First-principles data

1. W8SiGe3 (P422): AM05 formation energy 0.14 eV per atom
2. SnSiP2 (I-42d): HSE06 formation energy 0.07 eV per atom
3. orthorhombic CuNiCoTa (#47): PBEsol formation energy -0.08 eV per atom
4. monoclinic Al₄GaP₂N₃ (#5): PET-OMAD-S (machine-learned potential) formation energy -0.84 eV per atom
5. tetragonal Pt₂NbCd (#123): PET-OMAD-S (machine-learned potential) formation energy -0.52 eV per atom
6. orthorhombic IrCa₂Si (#38): PET-OMAD-S (machine-learned potential) formation energy -0.57 eV per atom
7. SnVTe4 (P-6m2): HSE06 (remark: doubtful: it includes the strain energy of another functional's geometry) formation energy -0.14 eV per atom
8. hexagonal ZrSiO₄ (#186): HSE06 formation energy -3.14 eV per atom; vs expt.: ZrSiO4 (phase not stated): formation enthalpy -2033 kJ/mol, or -3.512 eV/atom (298 K)
9. wurtzite HgTe: PBEsol formation energy -0.14 eV per atom; vs expt.: HgTe (F-43m): formation enthalpy -7.6 kcal/mol (298 K)
10. orthorhombic ZnAgCl₃ (#36): LDA (remark: doubtful: it includes the strain energy of another functional's geometry) formation energy -0.94 eV per atom
11. orthorhombic Ti₂HfSiO₈ (#44): PBEsol formation energy -3.11 eV per atom
12. rhombohedral FeScO₃ (#167): PBEsol (remark: doubtful) formation energy -2.32 eV per atom